Calculated properties

compound & space group & expt. & functional & E$_f$ [eV/atom] \\
\hline
rhombohedral TiSrSb$_2$ & R$\bar{3}$m & - & r²SCAN+rVV10 & -0.8 \\
tetragonal VZr$_2$Ge$_2$ & P4/mbm & - & r2SCAN & -0.8 \\
CrNi6Rh2 & C2/m & - & r2SCAN & 0.0 \\
monoclinic ZrTl$_2$Te$_3$ & P2$_1$/m & - & r²SCAN+rVV10 & -0.7 \\
Sr2AuSi & P21/m & - & r2SCAN & -0.6 \\
triclinic C$_{10}$H$_{14}$Cl$_2$MnN$_2$O$_2$ & P$\bar{1}$ & - & r²SCAN+rVV10 & -0.4 \\
monoclinic Ga$_2$Sr$_2$Ge & C2/m & - & r2SCAN & -0.6 \\
trigonal VCrCsI$_6$ & P312 & - & r²SCAN+U+rVV10 & -0.9 \\
tetragonal Ga$_4$Ir$_5$V & P4/mmm & - & r2SCAN & -0.5 \\
triclinic MnNa$_4$SbO$_6$ & P1 & - & r²SCAN+U & -1.9 \\
monoclinic C$_6$H$_{12}$ClCuNO$_5$ & Cc & - & r²SCAN+rVV10 & -0.5 \\
1T-VSeS & - & - & r²SCAN+rVV10 & -0.9 \\
Tl2Cu3Br8 & C2/m & - & r²SCAN+rVV10 & -0.5 \\
monoclinic MgSr$_3$Si$_2$O$_8$ & C2/c & MgSr3Si2O8 (P21/c): formation enthalpy -3.28 eV/atom (298 K) & r2SCAN & -3.3 \\
orthorhombic InSe$_2$ & Cmcm & - & r2SCAN & -0.5 \\
La3Pd2Au4 & C2/m & - & r2SCAN & -0.9 \\